Computed values

* Sc$_2$AsSb (R-3m): PET-OMat-S (machine-learned potential) E$_f$ -1.1 eV atom⁻¹
* wurtzite BeO (P6$_3$mc), indium atom occupying a beryllium lattice site, on 1 of 18 sublattice sites: r2SCAN unit-cell edge length a 2.756 Å, lattice constant c 4.498 Å, ⟨d⟩ from the doped site to its 4 NNs 2.091 Å, relative change in mean atomic volume 7.540 %
* BiAu$_4$Pd$_5$ (P4/mmm), (110) surface plane, 7.1 Å thin film: r2SCAN (remark: doubtful: the cells may differ in a second way, such as a distortion that only some of them made, so their differences needn't come from the stated change) workfunction 5.0 eV
* Cu$_2$Rh$_5$Mn (I4/mmm), neutral rhodium-on-manganese antisite, 32-atom simulation cell: AM05 electronic density of states near the Fermi level (within about 0.4 eV) 1.170 states/eV per atom, spin polarization near the Fermi level 16.00 %, cell spin magnetic moment 5.896 μ_B, largest atomic spin magnetic moment 2.747 μ_B
* HfAgCuP$_2$ (Cm): AM05 (remark: doubtful: it includes the strain energy of another functional's geometry) energy relative to the composition-weighted average of Cu$_2$HfP$_2$ and Ag$_2$HfP$_2$ in their P-3m1 forms 39.59 meV/atom
* Sn$_4$Ir$_4$ZrHf$_3$ (Pm): MS-PBEl calculated electronic band gap 0.0 eV
* MoBrCl$_3$ (C2/m): PBEsol+DMFT max. long-lived d moment (PM state) 0.636 μ_B, largest instantaneous d-shell magnetic moment 1.786 μ_B, mass enhancement m*/m 1.451
* CaAl2O4 (P21/m), Be substituting for Al (site 2 of 2), 1 in 8: r2SCAN unit-cell edge length a 5.536 Å, b-axis length 3.736 Å, lattice constant c 7.081 Å, ⟨d⟩ from the doped site to its 6 NNs 1.908 Å, relative change in mean atomic volume -1.046 %
* GaMn$_3$ (Pm-3m): WC electronic density of states near the Fermi level (within about 0.4 eV) 1.341 states/eV per atom, spin polarization near the Fermi level 45.79 %, largest atomic spin magnetic moment 1.409 μ_B; vs expt.: GaMn3 (D0_22, I4/mmm): ordered moment 3.29 μB (for Mn, 2b site, total magnitude, tilted 21 deg from c-axis, neutron diffraction)
* PbGe11O16 (C222): MACE-MPA-0 (machine-learned potential) average volume per atom 14 Å³ per atom
* Ag2Cu3 (P42/m), neutral Cu vacancy (next to 4 Ag and 8 Cu), 30-atom cell: HSE06 electronic density of states near the Fermi level (within about 0.4 eV) 0.238 states/eV per atom
* AuSrP (P-6m2), barium atom occupying a strontium lattice site (site 1 of 2), on 1 of 12 sublattice sites: r2SCAN-L electronic density of states near the Fermi level (within about 0.4 eV) 0.173 states/eV per atom
* Al$_5$As$_3$Se$_3$ (Pm), neutral arsenic self-interstitial, 33-atom simulation cell: WC cell spin magnetic moment 0.988 μ_B, largest atomic spin magnetic moment 0.457 μ_B
* Sn$_2$Ta$_2$S$_7$Se (P3m1), neutral tantalum-on-tin antisite (site 2 of 2), 48-atom supercell, referenced to the pure elements: r2SCAN+D3(BJ) E$_{form}$ -1.4 eV
* Hg$_2$Au$_3$AgO$_8$ (P-1): MACE-MPA-0 (machine-learned potential) VRH shear modulus G 29.27 GPa, Hill Young's modulus E$_H$ 78.54 GPa, maximum zone-centre vibrational frequency of the computational cell 571.7 cm⁻¹, energy relative to the composition-weighted average of Ag$_2$HgO$_4$ and Au$_2$HgO$_4$ in their I41/a forms -5.555 meV/atom, ν$_{VRH}$ 0.342, polycrystalline longitudinal sound velocity 3.410 km s⁻¹
* Ta$_5$CN$_4$ (P-6m2), phosphorus atom occupying a nitrogen lattice site (site 2 of 2), on 1 of 16 sublattice sites: optB88-vdW (remark: doubtful: it includes the strain energy of another functional's geometry) ΔE$_{sub}$ 3.1 eV
* In$_5$Ti$_2$ (P4/mbm): r2SCAN-L electronic density of states near the Fermi level (within about 0.4 eV) 0.676 states/eV per atom
* MnAl (Pm-3m): r2SCAN+rVV10 average volume per atom 14 Å³ per atom
* CuLaO$_3$ (R-3c), sodium atom occupying a lanthanum lattice site, on 1 of 8 sublattice sites: r2SCAN unit-cell edge length a 5.450 Å, lattice constant c 13.17 Å, ⟨d⟩ from the doped site to its 9 NNs 2.733 Å, relative change in mean atomic volume -1.454 %
* KAs (P2$_1$2$_1$2$_1$), (001) surface plane, 11.5 Å thin film: WC electron affinity 0.6 eV
* Ni$_2$Pd$_4$Si$_5$Ge$_3$ (Cm): HSE06 (remark: doubtful: it includes the strain energy of another functional's geometry) E$_f$ -0.3 eV atom⁻¹
* BaZnOS (Pca21), (100) surface, 12.5 Å film: PBEsol E$_{surf}$ 0.4 J m-2
* RbTiSe2 (C2/c), (001) surface, 11.0 Å film: HSE06 valence band maximum below the vacuum level 4.8 eV
* Cr$_4$W$_3$V (P4/mmm), (110) surface plane, 8.4 Å thin film: r2SCAN+rVV10 workfunction 5.0 eV
* GaRhRuTa (I-4m2), germanium atom occupying a gallium lattice site, on 1 of 8 sublattice sites: HSE06 ΔE$_{sub}$ 0.5 eV
* L12 NbRu3 (Pm-3m), Hf substituting for Nb, 1 in 8: HISS electronic density of states near the Fermi level (within about 0.4 eV) 0.806 states/eV per atom
* Tl$_2$CaO$_4$ (Cmcm), lead atom occupying a thallium lattice site, on 1 of 12 sublattice sites: PBEsol calculated highest occupied to lowest unoccupied eigenvalue gap 0.000 eV
* MgYPd5P2 (P4/mmm), neutral Mg vacancy, 36-atom cell: r2SCAN average outward relaxation of the first-neighbor shell around the defect -0.018 Å, maximum atomic displacement in the host lattice 0.033 Å
* CuAg$_8$ (R-3), (0001) surface plane, 20.8 Å thin film: LDA (remark: doubtful: it includes the strain energy of another functional's geometry) E$_{surf}$ 1.1 J m-2
* Au8Ag3Ga2 (Cmmm), neutral Ag vacancy (10-fold site), 26-atom cell: PBEsol electronic density of states near the Fermi level (within about 0.4 eV) 0.293 states/eV per atom
* AlHgZnBaGe (C2): PBEsol calculated electronic band gap 0.0 eV
* Y10FeNiTe8 (P4/m): PBEsol (remark: doubtful: the cell and its end members may not have kept one structure) energy relative to the composition-weighted average of Y$_5$NiTe$_4$ and Y$_5$FeTe$_4$ in their I4/m forms 3.085 meV/atom